When lithium substituting for aluminum next to magnesium substituting for aluminum in wurtzite aluminium nitride (charge 0, spin 3/2, about Cs symmetry, nucleus: N with 2 Al at 1.86 Å, 1 Li at 1.97 Å and 1 Mg at 2.08 Å, with the most spin) is calculated with r2SCAN on HSE06 geometries, the C_Q(¹⁴N) is 5.32 MHz and the Voronoi atomic spin population ρ is 0.720 electrons.